We ran r2SCAN+D3(BJ) on rhombohedral CaZn2WO6 in R3 and found that its average ε∞ is 4.505, its isotropically averaged refractive index n(λ → ∞) is 2.123 and its extraordinary minus ordinary refractive index is -0.049.

We ran r2SCAN+D3(BJ)-ATM on tetragonal K2NbO3F in I4mm and found that its average ε∞ is 3.451, its isotropically averaged refractive index n(λ → ∞) is 1.858 and its extraordinary minus ordinary refractive index is -0.314.

We ran DFT (PBEsol) on monoclinic Cu2Al2SeSTe2 in C2 (remark: doubtful) and found that its average ε∞ is 9.181 and its isotropically averaged refractive index n(λ → ∞) is 3.030.

When tetragonal Ca4AsSeSCl in I-4m2 (uniaxially strained by +1% along [100]) is calculated with DFT (PBEsol) (remark: doubtful), the average ε∞ is 6.158 and the isotropically averaged refractive index n(λ → ∞) is 2.482.

We ran r2SCAN meta-GGA on monoclinic Cs3KAu2P2 in Pm (remark: doubtful) and found that its average ε∞ is 6.237 and its isotropically averaged refractive index n(λ → ∞) is 2.497.

When tetragonal CsKLi2Te2 in P4mm is calculated with r2SCAN meta-GGA, the average ε∞ is 4.132, the isotropically averaged refractive index n(λ → ∞) is 2.033 and the extraordinary minus ordinary refractive index is -0.073.

We ran r2SCAN meta-GGA on Sr2La2Ag2Se3S3 in Cm and found that its average ε∞ is 6.253 and its isotropically averaged refractive index n(λ → ∞) is 2.501.

When orthorhombic Cs3Na3H4F2 in Amm2 is calculated with r2SCAN meta-GGA, the average ε∞ is 2.646 and the isotropically averaged refractive index n(λ → ∞) is 1.627.

We ran r2SCAN meta-GGA on rhombohedral CaTlSeCl in R3m and found that its average ε∞ is 4.724, its isotropically averaged refractive index n(λ → ∞) is 2.174 and its extraordinary minus ordinary refractive index is -0.131.

We ran N12 on rhombohedral PdPbF6 in R-3 and found that its average ε∞ is 3.694 and its isotropically averaged refractive index n(λ → ∞) is 1.922.

We ran DFT (PBEsol) on orthorhombic Ti3Pt3PbSi2 in Imm2 (remark: doubtful) and found that its average ε∞ is 19.89, its mean phonon thermal conductivity κph at a temperature of 300 K is 12.79 W/m-K, its directionally averaged lattice thermal conductivity at 300 K without isotope scattering is 12.94 W/m-K and its isotropically averaged refractive index n(λ → ∞) is 4.460.

We ran DFT (PBEsol) on rhombohedral Ba4N2HCl in R-3m (remark: doubtful) and found that its average ε∞ is 6.066 and its isotropically averaged refractive index n(λ → ∞) is 2.463.

When Bi2SiO5 in Cmc21 is calculated with r2SCAN meta-GGA, the average ε∞ is 4.551 and the isotropically averaged refractive index n(λ → ∞) is 2.133.

When tetragonal AuInTe2 in I-42m is calculated with r2SCAN meta-GGA, the average ε∞ is 8.044 and the isotropically averaged refractive index n(λ → ∞) is 2.836. As measured, AuInTe2 (amorphous) has a refractive index of 3.8 (film, at 650 nm).

We ran DFT (PBEsol) on monoclinic CaTlSbBr2Cl4 in C2 and found that its average ε∞ is 3.868 and its isotropically averaged refractive index n(λ → ∞) is 1.967.

When trigonal Hg2Mg4S3Se3 in P3m1 is calculated with DFT (PBEsol) (remark: doubtful), the average ε∞ is 6.345 and the isotropically averaged refractive index n(λ → ∞) is 2.519.

When orthorhombic YBiOS2 in Ima2 is calculated with r2SCAN meta-GGA, the average ε∞ is 8.311 and the isotropically averaged refractive index n(λ → ∞) is 2.883.

When cubic Sn6SiO8 in F-43m is calculated with SOGGA11, the average ε∞ is 5.767, the isotropically averaged refractive index n(λ → ∞) is 2.401 and the extraordinary minus ordinary refractive index is 0.000.

When trigonal LiIrSe2 in P-3m1 is calculated with DFT (PBEsol) (remark: doubtful), the average ε∞ is 16.68 and the isotropically averaged refractive index n(λ → ∞) is 4.083.

We ran r2SCAN meta-GGA on tetragonal Li2AcBSe4 in I-42m and found that its average ε∞ is 5.956 and its isotropically averaged refractive index n(λ → ∞) is 2.441.

We ran DFT (PBEsol) on rhombohedral YAlCO in R-3m (remark: doubtful) and found that its average ε∞ is 8.682 and its isotropically averaged refractive index n(λ → ∞) is 2.946.

We ran DFT (PBEsol) on tetragonal Be2Hg2ZnS5 in I-4m2 (remark: doubtful) and found that its average ε∞ is 7.385 and its isotropically averaged refractive index n(λ → ∞) is 2.717.

We ran DFT (PBEsol) on trigonal BeCd2Te3 in P3m1 (remark: doubtful) and found that its average ε∞ is 8.482 and its isotropically averaged refractive index n(λ → ∞) is 2.913.

We ran DFT (PBEsol) on triclinic CsMgBeCl5 in P1 and found that its average ε∞ is 2.586 and its isotropically averaged refractive index n(λ → ∞) is 1.608.